DFT results

r²SCAN + spin-orbit coupling gives Y3Fe8Co (R-3m) a local orbital moment on Co for spin quantisation along the c axis of 0.068 Bohr magnetons and a m_orb(Co) for M ∥ a of 0.064 Bohr magnetons. r²SCAN+rVV10 gives HgBaNaAs (F-43m) an electron effective mass of 0.21 m_e. r2SCAN predicts that Na6PtGe2 (R-3m) has an ε″ (interband, 3 eV) of 8.8 and an ε″ (interband, 5 eV) of 4.2. r²SCAN+rVV10 gives Rb2SiSe3 (C2/m) a me* at 19° from [101] of 0.66 m_e, an electron effective mass along b of 0.72 m_e and a me* at 3° from [10−1] of 2.6 m_e. r2SCAN predicts that IrMoTi2 (Fm-3m) has an unscreened plasma frequency of 5.64 eV, a root-mean-square Fermi velocity of 4.16 ×10⁵ m/s and a ρ0 × λ of 7.75 ×10⁻¹⁶ Ω m². r²SCAN+rVV10 predicts that NpCe2Na2S6 (C2/m) has a volume of 26 Å3/atom. r2SCAN gives Rb4PoO4 (P-1) a principal component of the electric field gradient at the polonium site of -39.2 ×10²¹ V/m² and an EFG asymmetry parameter η at the Po site of 0.07. r2SCAN gives NbRhCu (I4mm) a principal component of the electric field gradient at the copper site of -0.59 ×10²¹ V/m², an EFG asymmetry parameter η at the Cu site of 0.00, a Cu quadrupolar coupling constant CQ (absolute value) of 3.12 MHz and a Cu NQR frequency ν_NQR (highest line) of 1.56 MHz.